First-principles data

Crystal & Space group & Method & Remark & Energy relative to the composition-weighted average of Ca$_{2}$Mn$_{3}$O$_{8}$ and Mg$_{2}$Mn$_{3}$O$_{8}$ in their C2/m forms [meV per atom] \\
\hline
CaMgMn3O8 & Cm & revPBE & doubtful: it includes the strain energy of another functional's geometry & 14.28 \\